Computed values

| Formula | System | Method | Remark | Manganese-55 quadrupolar coupling constant [MHz] | Quadrupolar asymmetry parameter ηQ |
|---|---|---|---|---|---|
| hexagonal gallium mononitride | complex formed by manganese substituting for gallium and phosphorus substituting for nitrogen (Mn_Ga–P_N), charge +1, spin 3/2, about Cs symmetry, nucleus: Mn with 3 N at 1.88 to 1.89 Å and 1 P at 2.21 Å, part of the defect and with the most spin | hybrid DFT (HSE06) | not checked against measurements | -76.3 | 0.69 |